Computed values

Calculations on the (111) surface of Rh2Si (Pnma) (outer planes as cut: Rh/Rh/Si/Si at depths of 0.0/0.2/0.8/1.0 Å, axes: 5.5 × 3.9 × 7.4 Å) with rev-vdW-DF2 (remark: not checked against measurements) yield a surface formation energy (at mid-range chemical potentials) of 2.3 J m⁻², a surface formation energy (Si-poor limit) of 2.4 J m⁻² and a surface formation energy (Si-rich limit) of 2.3 J m⁻². Calculations on an interstitial H atom in wurtzite BeO (P63mc, No. 186) (charge +1, C3v symmetry, local vibrational mode: the only one, mainly a stretch of O-H) with r2SCAN meta-GGA yield a harmonic frequency ω of 3873 cm⁻¹, a harmonic vibrational frequency of the deuterated defect (H → D) of 2810 cm⁻¹ and a harmonic vibrational frequency with ¹⁸O substituted for ¹⁶O at an O site 0.96 Å from the defect H atom of 3862 cm⁻¹.